Computed values

Compound  Space group  Theory  Intensity reflection coefficient at 450 nm [%]  Intensity reflection coefficient at 550 nm [%]  Intensity reflection coefficient at 633 nm [%]  Intensity reflection coefficient at 650 nm [%]
Sr₃Mg₂Zn₇  R3̄m  r²SCAN  63  72  75  76
CoPd6Au  P4/mmm  r²SCAN  63  67  70  70
Mg4RhIrSi2  P-6m2  r²SCAN  55  51  48  49
LaZn5Al7  Imm2  r²SCAN  77  80  82  82
Cu₅Sb  Cmmm  r²SCAN  51  59  60  64
Fe₄CoB₂P  I4/mcm  r²SCAN  48  52  51  51
La₂YSi₂  P4/mbm  r²SCAN  42  51  49  49
Pd₃Se₂  R32  r²SCAN  53  63  56  57
MgAg2Ga  Fm-3m  r²SCAN  66  61  55  53
SrPd9Ga3  C2/m  r²SCAN  55  56  58  58
AgZn₈  C2/m  r²SCAN  79  74  73  72
Pd12CuIn3  P4/mmm  r²SCAN  58  61  63  63